Q: What does LAK give for PtS2Se2Sn [Pm] (under an applied pressure of 2 GPa)?
A: The calculated smallest direct gap is 0.628 eV.

Q: What does SevenNet-l3i5 (machine-learned potential) give for In4P3Sb [P-43m]?
A: The bulk modulus is 47 GPa.

Q: What does PBEsol+D3 give for GaIn2P3 [P3m1]?
A: The calculated band gap is 0.39 eV.

Q: What does SCAN give for Ge3Si5Ti2Zr2 [C2]?
A: The calculated band gap is 0.00 eV.

Task: estimate the PBE result for Ge2SbV [R3m].
Answer: density of states within about 0.2 eV of the Fermi level 0.862 states/eV per atom and mean Fermi velocity 2.386 10⁵ m/s

Task: estimate the PBE result for SiSn [Pm].
Answer: energy of formation 0.17 eV/atom

Q: What does PET-OMat-S (machine-learned potential) give for CNNb2 [Fd-3m]?
A: The volume is 11.3 Å³/atom.

Task: estimate the PBE result for BaO4PtSr [I4mm].
Answer: density 7.501 g/cm³, mean distance to the nearest neighbour 2.201 Å, lattice constant a 4.050 Å, lattice constant c 13.07 Å and mean distance from the Pt site to its 6 nearest neighbours 2.059 Å